{"compound": "amorphous InGaZnO4 generated with a cooling rate of 270 K/ps", "system": "In atom (bonded to 5 O; 3.52 Å from the defect) at an O vacancy holding one H (charge -1; as H on metal; the missing O was bonded to 2 In and 2 Zn; nearest metals Zn at 1.9 Å, In at 2.0 Å, In at 2.5 Å, Zn at 2.8 Å and In at 3.5 Å)", "method": "r2SCAN", "remark": "such values missed their lab check, which had only other elements; a learned potential made the glass; metals trap two of the electrons, and in HSE06 such forms are almost never as stable as charge +1; includes a lasting rearrangement of the glass", "nuclear quadrupole interaction constant C_Q(¹¹⁵In) [MHz]": 195, "η (EFG)": 0.74}